Computed values

Calculations on SrCaZn$_{4}$P$_{4}$ (C2/m) with HSE06+D3(BJ) (remark: doubtful: it includes the strain energy of another functional's geometry) yield an energy of mixing from CaZn2P2 and SrZn2P2 in the P-3m1 structure of 5.856 meV/atom.